First-principles data

Calculations on the (Cl_O + H_i) complex in m-ZrO2 (charge +1, spin 1/2, on the O site with 3 Zr at a mean 2.09 Å, about C1 symmetry, nucleus: Cl with 3 Zr at 2.44 to 2.64 Å and 4 O at 2.65 to 2.81 Å, part of the defect, 2.44 Å from the atom with the most spin) with DD-PBE0 on HSE06 geometries (remark: this charge is never the stable one) yield a ³⁵Cl quadrupole coupling constant of 10.6 MHz and a net spin within the atom's Voronoi cell of 0.021 electrons. Calculations on the (Cl_O + Mg_Ga) complex in monoclinic Ga2O3 (charge +1, spin 1/2, on the O site with 3 Ga at a mean 1.91 Å and the Ga site with 6 O at a mean 2.00 Å, about C1 symmetry, nucleus: Cl with 2 Ga at 2.24 to 2.40 Å and 1 Mg at 2.40 Å, part of the defect, 3.14 Å from the atom with the most spin) with DD-PBE0 on HSE06 geometries yield a ³⁵Cl quadrupole coupling constant of -19.1 MHz and a net spin within the atom's Voronoi cell of -0.001 electrons. Calculations on the (Cl_O + Cl_O) complex in α-Al2O3 [R-3c, #167] (charge +1, spin 1/2, about C1 symmetry, nucleus: Cl with 3 Al at 2.13 to 2.31 Å, part of the defect, 2.79 Å from the atom with the most spin) with DFT-HSE06 (remark: this charge is never the stable one) yield a ³⁵Cl quadrupole coupling constant of -14.0 MHz, an asymmetry parameter of the electric-field-gradient (EFG) tensor of 0.83 and a net spin within the atom's Voronoi cell of 0.000 electrons.